DFT results

Crystal	Case	Functional	Remark	Bond dissociation energy at 0 K [eV]
the gas-phase dissociation CFBr2 → CBr2 + F	-	ωB97M-V//ωB97X-D3(BJ)	not checked against measurements	4.24
reaction TaH2(g) → TaH(g) + H(g)	-	r²SCAN-D4//ωB97X-D3(BJ)	not checked against measurements; a ground state's spin is unsure	2.91
the gas-phase dissociation TaF2Cl3 → TaFCl3 + F	-	PBE0-D3(BJ)//ωB97X-D3(BJ)	not checked against measurements	5.45
homolytic cleavage of the N–C bond in gaseous CN	parent molecule: cyano radical	r²SCAN-D4//ωB97X-D3(BJ)	not checked against measurements	7.58
gas-phase dissociation ZnEt2(thf) → ZnEt2 + THF	thf: tetrahydrofuran	PBE0-D3(BJ)//ωB97X-D3(BJ)	not checked against measurements	0.30
reaction SeOF4(g) → SeOF3(g) + F(g)	-	ωB97M-V//ωB97X-D3(BJ)	not checked against measurements	3.01
the gas-phase dissociation MoCp(OH) → MoCp + OH	-	PBE0-D3(BJ)//ωB97X-D3(BJ)	not checked against measurements	5.23
gas-phase dissociation Al(acac)2 → Al(acac) + acac	acac: acetylacetonato	ωB97M-V//ωB97X-D3(BJ)	not checked against measurements	4.61
gas-phase dissociation B(allyl)Me2 → B(allyl)Me + CH3	-	B2GP-PLYP-D3(BJ)//ωB97X-D3(BJ)	not checked against measurements	3.67
gas-phase dissociation GeCl2(SMe2) → GeCl2 + Me2S	-	r²SCAN-D4//ωB97X-D3(BJ)	not checked against measurements	0.89
gas-phase dissociation GaH2(OiPr) → GaH2 + OiPr	-	CCSD(T)//ωB97X-D3(BJ)	not checked against measurements	4.23
gas-phase dissociation Mo(CO)5(CNMe) → Mo(CO)5 + CNMe	CNMe: methyl isocyanide	ωB97M-V//ωB97X-D3(BJ)	not checked against measurements	1.76